Simulation summary

## C16H12O (P-1)
HSE06 results
computed electronic band gap: 3.9 eV

## KNiS4U (No. 11)
HSE06 results
computed electronic band gap: 0.0 eV

## GaInO3 (No. 148)
HSE06 results
computed electronic band gap: 3.4 eV
lab value: GaInO3 (β-Ga2O3 type, C2/m): band gap = 3.3 eV (approximate)

## CuNi2(PO4)2 (P-1)
HSE06 results
computed electronic band gap: 3.9 eV

## MoRb2S3 (No. 2)
HSE06 results
computed electronic band gap: 1.4 eV

## O21S6Y2 (No. 2)
HSE06 results
computed electronic band gap: 7.4 eV

## Au5Ca4Sn3 (No. 8)
r²SCAN results
computed electronic band gap: 0.0 eV

## Cs2NaSb (No. 194)
HSE06 results
computed electronic band gap: 1.1 eV

## AmFr3O6Sb2 (No. 164)
r²SCAN results
computed electronic band gap: 0.6 eV

## AsHg2O7V (No. 8)
HSE06 results
computed electronic band gap: 3.0 eV

## CoSn3V12 (No. 47)
r²SCAN results
computed electronic band gap: 0.0 eV

## AgMnO8P2 (No. 12)
GW (G₀W₀@r2SCAN) results
computed electronic band gap: 1.7 eV

## Na4P4Sr3 (No. 71)
HSE06 results
computed electronic band gap: 0.8 eV

## CuIn4MnS8 (No. 160)
HSE06 results
computed electronic band gap: 0.0 eV

## MnPaSe3 (No. 63)
HSE06 results
computed electronic band gap: 1.1 eV

## CsTlBeF4 (P21/m)
HSE06 results
computed electronic band gap: 5.2 eV